We ran hybrid DFT (HSE06) on layered NbLiO2 (+3% [11-20] uniaxial strain, lateral dimensions fixed) and found that its theoretical energy band gap is 2.10 eV.
We ran PET-OMAD-S (machine-learned potential) on Al2Ga5P3Sb4 (space group R3m) (under biaxial strain of +1.5% in the (0001) plane) and found that its atomic volume is 25.4 Å³ per atom.
We ran hybrid DFT (HSE06) on TlRbS (space group P3m1) and found that its theoretical energy band gap is 2.17 eV.
We ran BLYP on CoFeTiSi (space group F-43m) (constrained to the CrFeCoSi lattice) and found that its N(E) within ~0.2 eV of EF is 0.497 states/eV per atom, its Fermi velocity averaged over the Fermi surface is 2.173 10⁵ m/s, its spin polarization near EF is 88.73 % and its max. atomic spin moment ms is 0.554 μ_B.
When CaSrI4 (space group P2/m) (under biaxial strain of +2% in the (100) plane) is calculated with rev-vdW-DF2, the lowest zone-center optical phonon frequency (negative if imaginary) is 34.84 cm⁻¹.
When HfTaVC2 (space group C2) is calculated with PET-MAD-S 1.6 (machine-learned potential), the atomic volume is 12.9 Å³ per atom.
We ran DFT-PBEsol on MnZrSr2O6 (space group Fm-3m) (remark: not the ground state) and found that its total magnetic moment per atom is 0.30 μB per atom.
We ran RPA@r2SCAN on Mg2GeSiN4 (space group I-4) and found that its E_f is -0.98 eV/atom.
We ran DFT-PBEsol on Pt3Ag (space group Pmmm) (constrained to the RhPt3 lattice) and found that its theoretical energy band gap is 0.00 eV.
We ran hybrid DFT (HSE06) on Al3Ga2InN6 (space group P3m1) and found that its E_f is -0.91 eV/atom.
When Zr2Si (space group I4/mcm) is calculated with PET-MAD-S 1.6 (machine-learned potential), the lowest zone-center optical phonon frequency (negative if imaginary) is 142.8 cm⁻¹.
When Sr2BaSb2 (space group P-3m1) is calculated with DFT-PBEsol, the lowest zone-center optical phonon frequency (negative if imaginary) is 66.37 cm⁻¹.
When GaAl3As3Bi (space group Pmm2) is calculated with DFT-PBEsol, the isotropic shear modulus μ (Hill approximation) is 34.09 GPa, the Young's modulus E in the Hill approximation is 86.55 GPa, the Poisson's ratio (Hill) is 0.269, the polycrystalline longitudinal sound velocity is 4.702 km s⁻¹ and the transverse sound velocity vt of the polycrystalline aggregate is 2.642 km s⁻¹.
We ran WC on SnBe2GeAs4 (space group I-4) (under biaxial strain of +2% in the (001) plane) and found that its theoretical smallest direct gap is 0.757 eV.
When Li6AsP (space group P-6m2) is calculated with r2SCAN+SOC, the atomic volume is 15.3 Å³ per atom.
When Al3CuP2Se2 (space group P-4m2) is calculated with hybrid DFT (HSE06), the theoretical energy band gap is 1.92 eV.